First-principles data

## Au2AgSi (gold silver silicide) (R-3m)
DFT-PBEsol results
density of states within about 0.2 eV of the Fermi energy: 0.320 states/eV per atom
average vF: 9.138 10⁵ m/s
GH: 22.77 GPa
modulus of elasticity (Hill average): 64.53 GPa
elastic constant C11: 139.5 GPa
elastic constant C12: 108.1 GPa

## intermetallic RuPt2AuAl2 (P-4m2), with the lattice vectors of RuPt2CuAl2
DFT (r2SCAN) results
density of states within about 0.2 eV of the Fermi energy: 0.549 states/eV per atom
unscreened plasma energy averaged over polarisation directions: 3.362 eV
ħω_p,ab: 3.844 eV
unscreened plasma frequency along c: 2.090 eV
ρ × λ (directional average): 19.59 10⁻¹⁶ Ω m²
(ρλ)_ab: 15.14 10⁻¹⁶ Ω m²

## NbTiSi (niobium titanium silicide) (Fmmm)
PBEsol+SOC results
density of states within about 0.2 eV of the Fermi energy: 0.707 states/eV per atom

## Ag4Zn2InGa (Cmmm), +0.75% uniaxial strain along [001]
DFT (r2SCAN) results
density of states within about 0.2 eV of the Fermi energy: 0.275 states/eV per atom
strain-induced change in total energy: 0.160 meV/atom
uniaxial stress (tension positive): 0.397 GPa